Calculated properties

| formula | space group | system | theory | result |
|---|---|---|---|---|
| K2MoF5 | P4/mmm | - | r²SCAN+U | formation enthalpy -2.90 eV per atom |
| Na3CuF5 | C2/c | - | DFT-r2SCAN | calculated smallest direct gap 2.40 eV |
| Cs4RaU3O12 | Im-3 | - | DFT-HSE06 | calculated bandgap energy 3.93 eV |
| Ni4GeSi | P21/m | no spin | DFT-r2SCAN | average volume per atom 11.1 Å³ per atom |